Computed values

monoclinic Zr$_4$BN$_2$ (P2$_1$/m), phosphorus dopant on a nitrogen site, 1 out of 8
functional: HSE06
density of states within about 0.4 eV of the Fermi energy: 0.308 states/eV per atom

fct CoPt, scandium dopant on a cobalt site, 1 out of 16
functional: HSE06
remark: doubtful: the cells may be in different spin or electronic states, so their differences needn't come from the stated change
density of states within about 0.4 eV of the Fermi energy: 0.349 states/eV per atom
spin polarization around the Fermi energy: -37.43 %
net spin magnetisation per cell: 36.88 μ_B

monoclinic ScZr$_2$Au$_6$ (C2/m), neutral scandium-on-gold antisite defect (next to 5 Au, 3 Sc and 2 Zr), calculated in a cell of 27 atoms
functional: PBEsol
remark: doubtful: the average over energy may be far from the value at the Fermi level itself, and can even change the other way
density of states within about 0.4 eV of the Fermi energy: 0.604 states/eV per atom

tetragonal Fe$_5$B$_2$Si (I4/mcm), silver dopant on a silicon site, 1 out of 4
functional: HISS
density of states within about 0.4 eV of the Fermi energy: 0.226 states/eV per atom
spin polarization around the Fermi energy: -17.73 %
net spin magnetisation per cell: 52.58 μ_B
maximum spin magnetic moment on a single atom: 3.020 μ_B

tetragonal FeCo$_2$ (P4/mmm), neutral cobalt-on-iron antisite defect, calculated in a cell of 24 atoms
functional: PBEsol
density of states within about 0.4 eV of the Fermi energy: 1.089 states/eV per atom
spin polarization around the Fermi energy: -69.17 %
net spin magnetisation per cell: 48.03 μ_B
maximum spin magnetic moment on a single atom: 2.707 μ_B

monoclinic La$_4$IrPdTe$_2$ (P2/m), neutral tellurium-on-iridium antisite defect, calculated in a cell of 32 atoms
functional: vdW-DF3-opt2
density of states within about 0.4 eV of the Fermi energy: 0.664 states/eV per atom

PtPd9Au2 (P4/mmm), neutral Pd vacancy (site 1 of 4), 24-atom cell
functional: TM
density of states within about 0.4 eV of the Fermi energy: 1.404 states/eV per atom

monoclinic FeCo$_6$Al$_5$ (C2/m)
functional: HSE06
density of states within about 0.4 eV of the Fermi energy: 0.359 states/eV per atom
spin polarization around the Fermi energy: -8.60 %
maximum spin magnetic moment on a single atom: 3.270 μ_B

trigonal Ta$_3$W$_3$S$_6$SbTe$_5$ (P31m), closely spaced dopants
functional: rVV10
density of states within about 0.4 eV of the Fermi energy: 0.485 states/eV per atom

Au6CuInSn8 (P-3m1), Bi substituting for Sn (site 2 of 4), 1 in 24
functional: r2SCAN+SOC
remark: doubtful
density of states within about 0.4 eV of the Fermi energy: 0.341 states/eV per atom

rhombohedral MgScAu$_4$Al$_2$ (R-3m), neutral missing magnesium atom, calculated in a cell of 32 atoms
functional: r2SCAN
density of states within about 0.4 eV of the Fermi energy: 0.369 states/eV per atom

trigonal Au$_7$Cu$_2$ (P-31m), platinum dopant on a gold site (next to 6 Au and 6 Cu), 1 out of 21
functional: WC
remark: doubtful
density of states within about 0.4 eV of the Fermi energy: 0.236 states/eV per atom

cubic Cs$_2$TlMnCl$_6$ (Fm-3m), neutral missing manganese atom, calculated in a cell of 40 atoms
functional: LDA
density of states within about 0.4 eV of the Fermi energy: 0.071 states/eV per atom
spin polarization around the Fermi energy: 51.55 %
net spin magnetisation per cell: 14.94 μ_B
maximum spin magnetic moment on a single atom: 4.620 μ_B

triclinic CaV$_4$O$_8$ (P1), neutral missing vanadium atom (site 2 of 4), calculated in a cell of 26 atoms
functional: HSE06
density of states within about 0.4 eV of the Fermi energy: 0.000 states/eV per atom
net spin magnetisation per cell: 7 μ_B
maximum spin magnetic moment on a single atom: 0.874 μ_B

Y2AgGa9 (P4/mmm), neutral Ga vacancy (site 3 of 4), 24-atom cell
functional: PBEsol
density of states within about 0.4 eV of the Fermi energy: 0.339 states/eV per atom

Ag2CuAl2 (Imm2), neutral Ag-on-Al antisite (next to 2 Ag, 6 Al and 4 Cu), 35-atom cell
functional: r2SCAN
density of states within about 0.4 eV of the Fermi energy: 0.277 states/eV per atom